First-principles data

At the r²SCAN+rVV10 shifted to the HSE06 gap level, TlTeF5 [Pnma, #62] shows a RI at 589 nm (along a) of 1.73, a b-axis refractive index at 589 nm of 1.79 and a nc(589 nm) of 1.74.
According to r²SCAN + SOC, C12H14N4O4 [P-1, #2] has a magnitude of the valence-band spin splitting of 0.00 meV, a k-linear spin-splitting coefficient of the valence band of 0.00 eV Å, a CB spin splitting of 0.00 meV and a coefficient α of the linear-in-k spin splitting in the conduction band of 0.00 eV Å.